GLLB-SC run on Sc2Ge2Se5 in P-3m1 finished: electron band mass = 0.28 m0